Compound  Symmetry  Case  Functional  Volume [Å³/atom]
Zr₃HfC₂N₂  #8  biaxial ε_∥ = -3%, (001) plane  LDA  11